Computed values

Hf2CP (space group R-3m)
functional: r²SCAN
volume-normalised absorption cross-section of a small spherical particle in water over 400–700 nm: 13 μm²/μm³
volume-normalised absorption cross-section of a small spherical particle in water over 700–1350 nm: 9.5 μm²/μm³

Y6AuP2Se3 (space group C2/m)
functional: r²SCAN
volume-normalised absorption cross-section of a small spherical particle in water over 400–700 nm: 19 μm²/μm³
volume-normalised absorption cross-section of a small spherical particle in water over 700–1350 nm: 14 μm²/μm³

ScAg4Sn (space group P6/mmm)
functional: r²SCAN
volume-normalised absorption cross-section of a small spherical particle in water over 400–700 nm: 20 μm²/μm³
volume-normalised absorption cross-section of a small spherical particle in water over 700–1350 nm: 4.5 μm²/μm³

La6FeSn2 (space group Fm-3m)
functional: r²SCAN
volume-normalised absorption cross-section of a small spherical particle in water over 400–700 nm: 12 μm²/μm³
volume-normalised absorption cross-section of a small spherical particle in water over 700–1350 nm: 5.9 μm²/μm³

PdAu6Zn8 (space group R-3)
functional: r²SCAN
volume-normalised absorption cross-section of a small spherical particle in water over 400–700 nm: 21 μm²/μm³
volume-normalised absorption cross-section of a small spherical particle in water over 700–1350 nm: 2.6 μm²/μm³

Sc2InGe2 (space group P4/mbm)
functional: r²SCAN
volume-normalised absorption cross-section of a small spherical particle in water over 400–700 nm: 11 μm²/μm³
volume-normalised absorption cross-section of a small spherical particle in water over 700–1350 nm: 4.4 μm²/μm³

MgAgAu4Al2 (space group R-3m)
functional: r²SCAN
volume-normalised absorption cross-section of a small spherical particle in water over 400–700 nm: 12 μm²/μm³
volume-normalised absorption cross-section of a small spherical particle in water over 700–1350 nm: 3.2 μm²/μm³

BaAuSe3 (space group P21/m)
functional: r2SCAN+rVV10
volume-normalised absorption cross-section of a small spherical particle in water over 400–700 nm: 17 μm²/μm³
volume-normalised absorption cross-section of a small spherical particle in water over 700–1350 nm: 7.3 μm²/μm³

cubic Laves phase NbCr2
functional: r²SCAN
volume-normalised absorption cross-section of a small spherical particle in water over 400–700 nm: 8.1 μm²/μm³
volume-normalised absorption cross-section of a small spherical particle in water over 700–1350 nm: 2.5 μm²/μm³

Sc2MgAu2Zn2Al (space group P-4m2)
functional: r²SCAN
volume-normalised absorption cross-section of a small spherical particle in water over 400–700 nm: 18 μm²/μm³
volume-normalised absorption cross-section of a small spherical particle in water over 700–1350 nm: 4.8 μm²/μm³

L12 TiIr3 (space group Pm-3m)
functional: r²SCAN
volume-normalised absorption cross-section of a small spherical particle in water over 400–700 nm: 5.3 μm²/μm³
volume-normalised absorption cross-section of a small spherical particle in water over 700–1350 nm: 4.5 μm²/μm³

MnNi2Pd (space group P4/mmm)
functional: r²SCAN
volume-normalised absorption cross-section of a small spherical particle in water over 400–700 nm: 12 μm²/μm³
volume-normalised absorption cross-section of a small spherical particle in water over 700–1350 nm: 5.7 μm²/μm³